Simulation summary

Cr2NbMoN4 (P3m1) by PBEsol -> DOS within ~0.4 eV of EF 0.519 states/eV per atom